First-principles data

Crystal  Space group  Method  Result
La2InSi2  Pbam  r2SCAN  cell volume per atom 25.6 A^3/atom
K4OI2  I4/mmm  r²SCAN+rVV10  E(VB) − E(VB−1) 0.00 eV
Sr₃Zn₄Sn₄  Immm, No. 71  r2SCAN  R at λ = 450 nm 47 %; R at λ = 550 nm 46 %; R at λ = 633 nm 53 %; R at λ = 650 nm 54 %
NdScO₃  Pnma, No. 62  r2SCAN  number of electrons in occupied 5d states per Nd atom 1.2; DOS-weighted average of E − E_VBM over occupied Nd 5d states -2.12 eV; number of electrons in occupied 3d states per Sc atom 1.2; DOS-weighted average of E − E_VBM over occupied Sc 3d states -2.14 eV; number of electrons in occupied 2p states per O atom 4.9; DOS-weighted average of E − E_VBM over occupied O 2p states -1.53 eV
SrAu₄  I4/mmm, No. 139  r2SCAN  average imaginary part of the interband relative permittivity (800–2500 nm) 28
FeAlGe  I4mm, No. 107  r2SCAN  formation enthalpy -0.04 eV/atom
AuZr₂O₂  I4/mmm, No. 139  r2SCAN  number of electrons in occupied 5d states per Au atom 9.6; barycentre of the filled part of the Au 5d band referenced to the Fermi energy -5.12 eV; number of electrons in occupied 4d states per Zr atom 2.4; barycentre of the filled part of the Zr 4d band referenced to the Fermi energy -4.28 eV; number of electrons in occupied 2p states per O atom 4.9; barycentre of the filled part of the O 2p band referenced to the Fermi energy -6.79 eV
La₂Rh₅Zn₂Bi  P4/mbm, No. 127  r2SCAN  worst-axis resistivity scaling figure of merit ρ_0 × λ 30.3 ×10⁻¹⁶ Ω m²